First-principles data

Task: estimate the transition-state theory on ωB97M-V//r²SCAN+rVV10 result for the reaction Mo(MeCp)(CO)2(NO) → Mo(MeCp)(CO)(NO)* + CO (Mo(MeCp)(CO)2(NO) = dicarbonyl(methylcyclopentadienyl)(nitrosyl)molybdenum) at a full inhibitor layer of aniline (bound by aniline + OH* → C6H6N* + H2O; 4.5 per nm²), less one molecule per cell, on a-Al2O3 slab with 7.2 surface OH per nm² (10 Pa gas pressure, 1.11 nm² cell) (remark: not checked against measurements; a higher saddle may lie on the way; from a constrained structure, not a true saddle; one patch of a glass that a learned potential made; the constraint may raise the top; the slab has a lower form; the true top may be higher; with estimated vibrations).
Answer: log10 of the net rate per site in s⁻¹, ignoring competing reactions (150 °C) -31.5, log10 of the net rate per site in s⁻¹, ignoring competing reactions (250 °C) -26.0 and log10 of the net rate per site in s⁻¹, ignoring competing reactions (350 °C) -22.3

Task: estimate the transition-state theory on r²SCAN+rVV10 result for the reaction O-H* + HfCl4 → O-HfCl3* + HCl at a full inhibitor layer of trimethoxy(phenyl)silane (bound by SiPh(OMe)3 + H* → SiC8H11O2* + CH4O; 2.1 per nm²) on a-SiO2 slab with 4.1 surface OH per nm² (10 Pa gas pressure, 1.45 nm² cell) (remark: not checked against measurements; one patch of a glass that a learned potential made; the slab has a lower form; with estimated vibrations).
Answer: log10 of the net rate per site in s⁻¹, ignoring competing reactions (150 °C) 4.1, log10 of the net rate per site in s⁻¹, ignoring competing reactions (250 °C) 4.1 and log10 of the net rate per site in s⁻¹, ignoring competing reactions (350 °C) 4.0

Q: What does transition-state theory on HSE06-D3(BJ)//r²SCAN+rVV10 give for the reaction NH2* + EtSH → SEt* + NH3 (EtSH = ethanethiol) on NH2/NH-terminated amorphous Si3N4 (4.3 NH2/nm², 4.3 NH/nm²) (10 Pa gas pressure, 1.16 nm² cell) (remark: r2SCAN+rVV10 missed its lab check on sticking probabilities; its edge-sharing tetrahedra may be unusually reactive; one patch of a glass that a learned potential made; the slab has a lower form)?
A: The log10 of the net rate per site in s⁻¹, ignoring competing reactions (150 °C) is -5.9, the log10 of the net rate per site in s⁻¹, ignoring competing reactions (250 °C) is -4.8, the log10 of the net rate per site in s⁻¹, ignoring competing reactions (350 °C) is -4.1 and the log10 of the net rate per site in s⁻¹, ignoring competing reactions (450 °C) is -3.6.

Task: estimate the transition-state theory on optB88-vdW//r²SCAN+rVV10 result for the reaction MoCl5 → MoCl4* + Cl* at a full inhibitor layer of acetic acid (bound by AcOH + OH* → C2H3O2* + H2O; 4.1 per nm²) on a-TiO2 slab with 4.1 surface OH per nm² (10 Pa gas pressure, 1.46 nm² cell) (remark: not checked against measurements; one patch of a glass that a learned potential made; the product can fall back, so it assumes a further step that takes 1 s; with estimated vibrations).
Answer: log10 of the net rate per site in s⁻¹, ignoring competing reactions (250 °C) -7.1, log10 of the net rate per site in s⁻¹, ignoring competing reactions (400 °C) -8.6 and log10 of the net rate per site in s⁻¹, ignoring competing reactions (550 °C) -9.6

Task: estimate the transition-state theory on HSE06-D3(BJ)//r²SCAN+rVV10 result for the reaction O-H* + HfCl4 → O-HfCl3* + HCl at a full inhibitor layer of trimethoxy(phenyl)silane (bound by SiPh(OMe)3 + H* → SiC8H11O2* + CH4O; 2.5 per nm²), less one molecule per cell, on amorphous HfO2 with 6.7 OH per nm² (1.19 nm² cell, gas at 10 Pa) (remark: not checked against measurements; one patch of a glass that a learned potential made; the reference layer relaxed to a lower form; with estimated vibrations).
Answer: log10 of the net rate per site in s⁻¹, ignoring competing reactions (150 °C) -7.8, log10 of the net rate per site in s⁻¹, ignoring competing reactions (250 °C) -3.8 and log10 of the net rate per site in s⁻¹, ignoring competing reactions (350 °C) -1.1

Task: estimate the transition-state theory on r²SCAN+rVV10 result for the reaction GeCl4 → GeCl3* + Cl* on bare Si(100) in the p(2×2) buckled-dimer reconstruction (10 Pa gas pressure, 1.18 nm² cell) (remark: this method missed its lab check on sticking probabilities; a lower path may exist; a lower, reacted state exists).
Answer: log10 of the net rate per site in s⁻¹, ignoring competing reactions (150 °C) 3.7, log10 of the net rate per site in s⁻¹, ignoring competing reactions (250 °C) 3.2, log10 of the net rate per site in s⁻¹, ignoring competing reactions (350 °C) 2.8 and log10 of the net rate per site in s⁻¹, ignoring competing reactions (450 °C) 2.5

Q: What does transition-state theory on rev-vdW-DF2//r²SCAN+rVV10 give for the reaction [C6H13S]* + Ru(EtCp)2 → EtCp* + [C6H13S]Ru(EtCp) (Ru(EtCp)2 = bis(ethylcyclopentadienyl)ruthenium) at a full inhibitor layer of hexanethiol (bound by HexSH → C6H13S* + ½ H2; 5.7 per nm²) on bare Ru(0001) (1.57 nm² cell, gas at 10 Pa) (remark: not checked against measurements; an inhibitor lifts off the surface, over an unknown barrier; from a constrained structure, not a true saddle; the final products' energy is unknown; with estimated vibrations)?
A: The log10 of the net rate per site in s⁻¹, ignoring competing reactions (150 °C) is -80.8, the log10 of the net rate per site in s⁻¹, ignoring competing reactions (250 °C) is -65.7 and the log10 of the net rate per site in s⁻¹, ignoring competing reactions (350 °C) is -55.4.

Q: What does transition-state theory on rev-vdW-DF2//r²SCAN+rVV10 give for the reaction Mo(NtBu)2(NMe2)2 → Mo(NtBu)2(NMe2)* + NMe2* (Mo(NtBu)2(NMe2)2 = bis(tert-butylimido)bis(dimethylamido)molybdenum) at a full inhibitor layer of acetylacetone (enol) (bound by Hacac → C5H7O2* + ½ H2; 2.7 per nm²) on bare W(110) (1.48 nm² cell, gas at 10 Pa) (remark: not checked against measurements; from a constrained structure, not a true saddle; the final products' energy is unknown; with estimated vibrations)?
A: The log10 of the net rate per site in s⁻¹, ignoring competing reactions (150 °C) is -48.9, the log10 of the net rate per site in s⁻¹, ignoring competing reactions (250 °C) is -40.8 and the log10 of the net rate per site in s⁻¹, ignoring competing reactions (350 °C) is -35.3.